Benchmark for KFeSi3O8 (P-1)

### Density
| source | value | notes |
|---|---|---|
| r2SCAN+U | 2.7 g/cm³ | calculated |
| r2SCANh | 2.71 g/cm³ | calculated |
| lab | 2.712 g/cm³ | microcline type, single crystal |
| lab | 2.727 g/cm³ | Fe-microcline, 298 K, X-ray diffraction |